Computed values

formula; space group; system; functional; remark; density of states within about 0.2 eV of the Fermi level [states/eV per atom]
Na2Cl3; R-3c; -; GGA-PBEsol; -; 1.034
Zr2Nb2Si3Ge; Pm; on the lattice of Ti2Nb2Si3Ge; optB88-vdW; doubtful: the average over energy may be far from the value at the Fermi level itself, and can even change the other way; 0.435